Calculated properties

When TiSnO4 (space group I-4m2) (1 + 1 superlattice) is calculated with GLLB-SC, the calculated E_g is 4.60 eV.
We ran GW (G₀W₀@PBE) on ordered SnS₀.₂₅Se₀.₂₅Te₀.₅ (space group Pm) and found that its calculated E_g is 0.67 eV.